First-principles data

rhombohedral Na2Sr2NF3 [No. 166] | r²SCAN+rVV10 | heat of formation -2.5 eV per atom
triclinic CaSn2F6 [No. 2] | r²SCAN+rVV10 | heat of formation -3.1 eV per atom
cubic BaCrReO6 [No. 216] | r²SCAN+U | heat of formation -2.3 eV per atom
tetragonal CoO2 [No. 115] | r²SCAN+U | heat of formation -0.5 eV per atom
Mn4Co2Ga2C [I4/mmm] | r²SCAN | heat of formation -0.2 eV per atom
trigonal Mn7S2Cl10 [No. 164] | r²SCAN+U+rVV10 | heat of formation -1.5 eV per atom
CrNbO4 [Cmmm] | r²SCAN+U+rVV10 | heat of formation -2.7 eV per atom
brannerite-type MnV2O6 [No. 12] | r²SCAN+rVV10 | heat of formation -2.5 eV per atom; vs experimental value: formation enthalpy -477.9 kcal/mol (powder, 298.15 K, from the elements, solution calorimetry)
tetragonal Zr4CrSi3 [No. 140] | PBE | heat of formation -0.7 eV per atom
orthorhombic Sr3Ti2Ge3O11 [No. 65] | r²SCAN | heat of formation -2.7 eV per atom
trigonal Li2VHO2 [No. 164] | r²SCAN | heat of formation -1.9 eV per atom
Li2ScPd2As2 [R-3m] | r²SCAN | heat of formation -0.9 eV per atom
tetragonal DyCrO4 [No. 141] | r²SCAN+U | heat of formation -2.8 eV per atom
orthorhombic Fe2O3 [No. 36] | r²SCAN+U | heat of formation -1.7 eV per atom; vs experimental value: Fe2O3 (α, R-3c): formation enthalpy -824.25 kJ/mol (298 K)
tetragonal Zr5Ni4Al [No. 83] | r²SCAN | heat of formation -0.5 eV per atom
monoclinic KCuVO4 [No. 15] | r²SCAN | heat of formation -2.0 eV per atom